HSE06@PBE run on gamma-GaSe (R3m), sheet, 2 layers finished: electron affinity = 3.66 eV [measured: GaSe (phase not stated): electron affinity 3.35 eV]